Computed values

With B3PW91, we obtain for ordered Mg0.5Zn0.5BeS2 (P-42m, tetragonal) (+2% equibiaxial strain in (001)) a theoretical energy gap of 4.63 eV. With HSE12s, we obtain for NiAs-type IrSn a theoretical energy gap of 0.00 eV. Calculations on ScIn2Al (P4/mmm, tetragonal) (same cell size and shape as YIn2Al) with HSE06 hybrid DFT yield a theoretical energy gap of 0.00 eV. With HSE06 hybrid DFT, we obtain for ilmenite-type NaNbO3 (R-3) (+1% biaxial strain in the (0001) plane) a theoretical energy gap of 5.59 eV. As measured, unstrained NaNbO3 (Pbcm) has a band gap of 3.4 eV (approximate typical value).